non-crystalline In-Ga oxide of metal composition In:Ga = 1:1, O atom (bonded to 1 In and 2 Ga; 2.76 Å from the defect) at interstitial H (charge +1; as a hydroxyl; nearest metals Ga at 2.4 Å, Ga at 2.5 Å, Ga at 2.5 Å, Ga at 2.6 Å and In at 3.2 Å) | LAK on r²SCAN geometries (remark: such values missed their lab check; a learned potential made the glass; the sign means little, as η is near 1) | electric quadrupole coupling constant C_Q of the O-17 nucleus -4.17 MHz
monoclinic HfO2, Ag_Hf defect, charge +2, spin 1/2, about C1 symmetry, nucleus: O with 1 Ag at 2.10 Å and 3 Hf at 2.23 to 2.50 Å, 2.56 Å from the atom with the most spin | PBEsol on HSE06 geometries | isotropic ¹⁷O hyperfine constant A_iso -8.69 MHz | ¹⁷O anisotropic HFCC A_aniso (A∥ = A_iso + 2A_aniso) -10.6 MHz | ¹⁷O quadrupole coupling constant -7.06 MHz | Voronoi spin population of the atom 0.072 electrons
surface step SiH3N(CH3)2(ads) → N(CH3)2(ads) + SiH3(ads) on Co/Si-terminated CoSi(100) with a preadsorbed PF3 coverage of 4.3 nm⁻², 1.17 nm² cell | RPBE//rev-vdW-DF2 (remark: only an estimate, as no saddle converged) | apparent activation barrier, referenced to the gas-phase reactant 3.22 eV | transition-state destabilisation relative to the clean surface, both energies referenced to the gas (positive = less stable) 2.98 eV
pristine NiSi(010) in the Pnma setting with b as the smallest lattice parameter, surface Ni atom (bonded to 4 Si, and to N of the adsorbate; 0.4 Å above the adsorbate-free surface's top heavy atom) beside intact adsorbed Ta(NMe2)5, coverage 0.44 per nm² | PBEsol ΔSCF on r²SCAN+rVV10 geometries (remark: its lab check passed, but had no case like this; the thin slab distorts; the surface is metastable, as it has a lower form; its calibration, in a metal, may not carry over; at best metastable, as a reacted form is lower) | Ni 2p3/2 BE (vs. EF, one-point calibration to experiment) 852.90 eV
ZnF2(110) with one added ZnF2 unit, ligand transfer F* + SiCl4 → Cl* + SiFCl3, which hands Cl to the added Zn atom (originally bonded to 5 F), 1.65 nm² cell | HSE06-D3(BJ)//r²SCAN+rVV10 (remark: r2SCAN+rVV10 missed its lab check on barriers; a barrierless path may exist) | activation barrier relative to the adsorbed state 0.14 eV | ETS relative to the separated reactants -0.60 eV | backward barrier from the adsorbed product state 0.86 eV
the reaction Al(EtCp)(CH3)* → Al(EtCp)* + CH3* on Al/Ru-terminated RuAl(110) | optB88-vdW//rev-vdW-DF2 (remark: the same calculation in rev-vdW-DF2 missed its lab check; an adsorbate's ring lies on the surface, and has nearly left its metal) | reaction barrier measured from the adsorbed reactant 0.57 eV
polar orthorhombic (Pca21) Hf0.5Zr0.5O2 with Sr on 3.12% of the cation sites and compensating vacancies on 1.56% of the O sites, (111) film at +3% biaxial strain, one quasi-random Zr16Hf15SrO63 cell, lowest unconstrained path found for polarization reversal in 32 formula units | HSE06 on r²SCAN+rVV10 geometries (remark: the saddle is unconfirmed) | calculated bandgap energy (at the transition state) 5.58 eV
monoclinic ZrO2 [P2_1/c, no. 14], Cl_O–Sc_Zr, charge +2, on the O site with 3 Zr at 2.05 to 2.16 Å, atom: Cl with 2 O at 1.73 to 2.25 Å, 1 Sc at 2.45 Å and 4 Zr at 2.69 to 3.25 Å, part of the defect | PBEsol ΔSCF on r²SCAN geometries (remark: such values missed their lab check, which had only other elements) | Cl 2p core-level binding energy shift relative to substitutional Cl on the O site in charge state +1 1.88 eV
CuAu-I ordered GaInAs2, C_As–H_i, In and Ga in alternate (001) planes (the real alloy is mostly random), charge 0, Cs symmetry, local vibrational mode: the 3rd highest of 6, a bend or wag of H across its bond to C | RPBE at r²SCAN's lattice (remark: the structure may be metastable in r2SCAN) | harmonic frequency calculated in the 64-atom host supercell with one k-point 742 cm^-1
4H-SiC, Ga_Si–Vac_Si, on the hexagonal site of Si and the hexagonal site of Si, net spin 1 μB at charge 0 and 2 μB at charge -1, in a metastable form at charge -1 | HSE (remark: the same atoms are lower as another defect; may be a broken-symmetry spin state; the spin is unsure; the pair isn't bound at some charges; such barriers missed their lab check, and real ones can be far lower) | classical hole capture barrier at charge -1 from the configuration coordinate diagram 0.29 eV | Marcus activation energy for hole capture by the defect in charge state -1 0.16 eV
reactant-complex minimum on the gas-phase potential energy surface for the oxidative addition Pt(CH3)2(CO) + CH3OH → PtH(CH3O)(CH3)2(CO), singlet | ωB97X-D3(BJ) | ΔS(298 K, 1 bar) relative to separated reactants -159.3 J/(mol K) | Hirshfeld charge of the first reactant fragment -0.17 e
gas-phase dissociation Hf(iPr)(NMe2)3 → Hf(NMe2)3 + iPr | r²SCAN-D4//ωB97X-D3(BJ) (remark: not checked against measurements) | dissociation energy at 0 K 2.75 eV
AlH2(CH3)* dissociating to AlH(CH3)* + H* on Al/Cu-terminated θ-CuAl2(101) | rev-vdW-DF2 (remark: this method puts whole depositions too far uphill) | reaction energy for separately adsorbed reactants and products -0.10 eV
2H-MoTe2 [P6_3/mmc, no. 194], Pd_Mo defect | r²SCAN+rVV10 | distance between Pd and its nearest neighbor Te in the +2 charge state 2.68 Å | displacement of Pd from the lattice site in charge state +2 0.27 Å | distance between Pd and its nearest neighbor Te in the +1 charge state 2.68 Å | displacement of Pd from the lattice site in charge state +1 0.25 Å
Ge(100)-(2×1), with one H on each dimer atom, after replacing 1.6 H per nm² by F, 1.28 nm² cell | r²SCAN+rVV10 | number of broken back bonds per cell 0
unsupported 5-cation-layer Hf0.5Zr0.5O2 (111) slab cleaved from the monoclinic P21/c phase, Hf and Zr in alternate planes, with 3 NH3 taken up on each face per 49 Å² cell | r²SCAN+rVV10 (remark: not checked against measurements) | distance between cation planes 1 and 2, counting inward from the surface (average of top and bottom faces) 2.825 Å | distance between cation planes 2 and 3, counting inward from the surface (average of top and bottom faces) 2.830 Å
amorphous phase of In-Ga-Zn-O with 1:3:6 cation stoichiometry, Zn atom (with a share of the trapped electrons; neighbours O at 2.03, 2.06 and 2.07 Å; nearest metal Ga at 2.56 Å; 1.42 Å from the defect) at an O vacancy (charge 0; the missing O was bonded to 1 Ga and 3 Zn; nearest metals Zn at 1.4 Å, Ga at 1.6 Å, Zn at 2.4 Å, Zn at 2.6 Å and Zn at 3.3 Å) | HSE06 on r²SCAN geometries (remark: such values missed their lab check; a learned potential made the glass; includes a lasting rearrangement of the glass; the sign means little, as η is near 1) | ⁶⁷Zn NQCC (C_Q) 13.0 MHz | quadrupolar asymmetry 0.97
clean Mo(110), Al atom (bonded to 3 N, and to 3 Mo of the surface) of intact adsorbed Al(NMe2)3, coverage 0.89 per nm² | RPBE ΔSCF on r²SCAN+rVV10 geometries (remark: its lab check passed, but had no case like this; its calibration, in a metal, may not carry over) | Al 2p3/2 BE (vs. EF, one-point calibration to experiment) 73.42 eV
otherwise clean (11-20)-oriented InN surface, reaction NH3(g) + H* → NH2* + H2(g) (exchange with a surface group; the molecule's H atom bonds to the surface group's H atom, and the rest of the molecule stays on the surface) at a surface In atom, 1.40 nm² cell | r²SCAN+rVV10 (remark: not checked against measurements) | binding energy before reaction (negative if bound) -1.67 eV | overall reaction energy, from separated reactants to separated products 0.12 eV | energy of the adsorbed products relative to the separated reactants, before desorption -0.05 eV | E_des of the gaseous product 0.17 eV
amorphous Ga-Zn oxide (Ga:Zn = 1:5), Zn atom (bonded to 4 O; 3.00 Å from the defect) at an O vacancy (charge 0; the missing O was bonded to 2 Ga and 1 Zn; nearest metals Ga at 1.5 Å, Ga at 1.5 Å, Zn at 2.1 Å, Zn at 3.0 Å and Zn at 3.4 Å) | LAK on r²SCAN geometries (remark: such values missed their lab check; a learned potential made the glass) | ⁶⁷Zn NQCC (C_Q) 47.5 MHz
InGaZnO4 [P2/m], Ga on Zn's site next to a vacancy of In, with its cations ordered, on the In site with 6 O neighbours at a mean 2.19 Å, net spin 2 μB at charge +2 and 1 μB at charge +1 | DD-r²SCAN (remark: the same atoms are lower as another defect; such values missed their lab check) | Franck–Condon relaxation energy in charge state +2 after a vertical transition from charge state +1 1.16 eV | Huang-Rhys parameter for charge state +2, from the relaxed geometry of charge state +1 36 | effective mode energy in charge state +2, one-dimensional +2/+1 configuration coordinate 28 meV | Franck–Condon relaxation energy in charge state +1 after a vertical transition from charge state +2 1.28 eV | Huang-Rhys parameter for charge state +1, from the relaxed geometry of charge state +2 35 | effective mode energy in charge state +1, one-dimensional +2/+1 configuration coordinate 33 meV
cubic BN (F-43m) with C on 3.12% of the B sites (2.7×10²¹ cm⁻³), periodic array of neutral dopants, at the undoped r2SCAN lattice, site symmetry 3m, no spin-orbit coupling | HSE06 on r²SCAN geometries (remark: not checked against measurements; the valence band edge is ill-defined) | calculated center of gravity of the majority-spin in-gap impurity band relative to the valence-band maximum 3.55 eV | calculated lower edge of the majority-spin in-gap impurity band relative to the VBM 3.22 eV | calculated E_top − E_VBM of the majority-spin in-gap impurity band 3.67 eV | majority-spin in-gap impurity band (IB) filling factor 100 % | fraction of the majority-spin in-gap impurity band localized on C 46 % | fraction of the majority-spin in-gap impurity band localized on the nearest neighbors of C 32 %
wurtzite Al0.67Sc0.33N(0001) capacitor with short-circuited Pt(111) electrodes, 8 cation planes thick, ordered alloy with zigzag chains of the rarer cation, fcc Pt strained to fit the film, abrupt single-domain model, polarized from bottom to top, with one added N atom in the layer of cation plane 4 from the bottom, one per 55 Å², neutral cell | PBEsol with a finer k-mesh on r²SCAN+rVV10 geometries (remark: not checked against measurements) | E_f of the added N vs. N2 at 0 K (uncorrected) 2.90 eV
hydroxylated (111)-oriented slab of bixbyite In2O3 with 3.4 bridged OH groups per nm², surface In atom (bonded to 5 O, and to F of the adsorbate; 1.4 Å below the adsorbate-free surface's top heavy atom; one of 2 alike) beside the adsorbed product of the step O-H* + WF6 → O-WF5* + HF, coverage 0.56 per nm² | r²SCAN on r²SCAN+rVV10 geometries (remark: the product may have lower forms) | net Bader charge of the indium atom in the ground state 1.95 e | final-state Bader charge of In, including the core-hole charge 2.39 e | difference between the highest and lowest initial-state In 3d5/2 shifts of like atoms 0.12 eV
NH2/NH-terminated β-Si3N4(0001) with 6.0 NH2 nm⁻² and 6.0 NH nm⁻², surface N atom (bonded to H and Si, and to Zr of the adsorbate; accepting an H bond from N, donating an H bond to N; 0.1 Å above the adsorbate-free surface's top heavy atom) beside the adsorbed product of the step N-H* + Zr(NEtMe)4 → N-Zr(NEtMe)3* + HNEtMe, coverage 0.67 per nm² | r²SCAN on r²SCAN+rVV10 geometries (remark: the product may have lower forms) | net Bader charge of the nitrogen atom in the ground state -1.81 e | final-state Bader charge of N, including the core-hole charge -1.49 e
non-crystalline In-Zn oxide of metal composition In:Zn = 1:5, Zn atom (neighbours O at 1.85, 1.97, 2.05 and 2.29 Å; nearest metal Zn at 2.67 Å; 2.03 Å from the defect) at an O vacancy (charge +2; the missing O was bonded to 4 Zn; nearest metals Zn at 1.9 Å, Zn at 2.0 Å, Zn at 2.1 Å, Zn at 2.9 Å and Zn at 3.3 Å) | r²SCAN ΔSCF (remark: not checked against measurements; a learned potential made the glass; without the cell's charged background, about 0.2 eV higher per unit of positive charge) | Zn 2p XPS binding energy shift vs. the mean over Zn atoms in the defect-free film 0.45 eV
the gas-phase ligand exchange Ru(EtCp)(dmpd) + AlCl3 → Ru(EtCp)Cl + Al(dmpd)Cl2, dmpd: 2,4-dimethylpentadienyl | PW6B95-D3(BJ)//ωB97X-D3(BJ) (remark: not checked against measurements) | enthalpy of reaction at 298 K 159.2 kJ mol⁻¹
initially clean Ir(100) after adsorption of 3.4 Cl atoms per nm², removal of one surface atom as IrCl3(g), 1.18 nm² cell | RPBE//r²SCAN+rVV10 (remark: not checked against measurements; an upper bound) | ΔE_rem (minimum over sites found, any ligands supplied by the surface) 5.43 eV
α-cristobalite SiO2(101) surface with 4.9 single silanol groups/nm², reaction O-Zr(NEtMe)3* + H → O-Zr(NEtMe)2(NMeCHMe)* + H2 (hydrogen abstraction by a radical; following O-H* + Zr(NEtMe)4 → O-Zr(NEtMe)3* + HNEtMe; the grafted Zr is bonded to one O and one OH of the surface), 1.63 nm² cell | HSE06-D3(BJ)//r²SCAN+rVV10 (remark: not checked against measurements; no other adsorption site was searched) | initial-state adsorption energy ΔE_ads (negative if energetically favourable) 0.05 eV
amorphous In-Ga-Zn oxide (In:Ga:Zn = 2:1:1), In atom (bonded to 5 O; 3.57 Å from the defect) at an O vacancy with one H 2.6 Å away (charge -1; as H on metal; the missing O was bonded to 1 In, 1 Ga and 2 Zn; the metals nearest to the vacant site are Ga at 1.6 Å, In at 1.7 Å, Zn at 2.2 Å, Zn at 2.3 Å and Zn at 3.6 Å) | r²SCAN (remark: such values missed their lab check, which had only other elements; a learned potential made the glass; metals trap two of the electrons, and in HSE06 such forms are almost never as stable as charge +1; the sign means little, as η is near 1) | C_Q(¹¹⁵In) -281 MHz | quadrupolar asymmetry 0.99
antiferroelectric orthorhombic (Pbca) HfO2 doped with nitrogen at 3.12% of the anion sites and compensated by vacancies at 1.56% of the oxygen sites, clamped to the polar phase's (111) plane at 0% biaxial strain, in its own lowest orientation, Hf32O61N2 cell | r²SCAN+rVV10 | ECN of Hf 6.8 | average bond length of Hf 2.134 Å | ECN of O 3.4 | average bond length of O 2.133 Å | ECN of N 3.8 | average bond length of N 2.116 Å
amorphous phase of In-Ga-Zn-O with 1:1:2 cation stoichiometry, In atom (neighbours O at 2.10, 2.11, 2.12, 2.39 and 2.48 Å; nearest metal Ga at 2.92 Å; 2.01 Å from the defect) at an O vacancy with one H 4.0 Å away (charge 0; as H on metal; the missing O was bonded to 2 In and 2 Zn; the metals nearest to the vacant site are Ga at 1.8 Å, In at 2.0 Å, Zn at 2.1 Å, Zn at 2.8 Å and Zn at 3.3 Å) | HSE06 on r²SCAN geometries (remark: a learned potential made the glass; this form is never the stable one in HSE06) | site-projected s spin magnetisation (PAW sphere) 0.027 electrons | p-projected spin density integrated over the atomic PAW sphere 0.023 electrons | nd↑ − nd↓ in the atom's PAW sphere 0.008 electrons